First-principles data

1. La2CoRhSi6 (Amm2): r2SCAN average distance between Rh and its 5 nearest neighbours 2.401 Å
2. Hg1 Mg3 S2 Se2 (Pmm2): MACE-MPA-0 (machine-learned potential) ΔHf -1.0 eV atom⁻¹
3. Al4 Pd1 Pt1 (P4/mmm): PET-OMAD-S (machine-learned potential) mean atomic volume 17 Å³/atom
4. Al1 In3 O8 Zn2 (R-3m): AM05 (remark: doubtful: it includes the strain energy of another functional's geometry) ZnAl2O4–ZnIn2O4 mixing energy (Fd-3m endmembers as reference) 46.16 meV per atom